First-principles data

r2SCAN+rVV10 gives KCuSe2(001) surface in No. 47 a WF of 3.2 eV.
r²SCAN predicts that Zr2RuAl3(21-30) surface in No. 194 has a WF of 3.9 eV.
r²SCAN gives Ta4NiGa(100) surface in No. 124 (no spin) a WF of 4.3 eV.
GGA-PBEsol gives the (311) surface of Y6Ga2N in Fm-3m a WF of 3.2 eV.
r²SCAN predicts that Zr2Ir(111) surface in No. 140 has a WF of 3.8 eV.
r²SCAN predicts that TaTc(211) surface in No. 221 has a WF of 3.9 eV.
r²SCAN gives the (211) surface of TaNbTc2 in Fm-3m a WF of 3.9 eV.
r²SCAN gives the (311) surface of Ni2TiIn in Fm-3m (no spin) a WF of 4.1 eV.